Computed values

(110) B2 CsBr surface, 6.0 Å film
functional: HSE06@PBE
ionization potential: 6.1 eV
lab value: CsBr (Pm-3m): ionisation energy = 7.29 eV (photoelectric threshold)

(100) tetragonal ZrO$_2$ surface, 7.2 Å film
functional: PBEsol
ionization potential: 5.9 eV